{"compound": "monoclinic hafnium(IV) oxide", "system": "interstitial Mo, -1 charge state, S = 1/2, symmetry close to C1", "method": "r2SCAN on HSE06 geometries", "net spin on all the Hf atoms [electrons]": -0.05, "net spin on all the Mo atoms [electrons]": 0.86, "net spin on all the O atoms [electrons]": 0.19}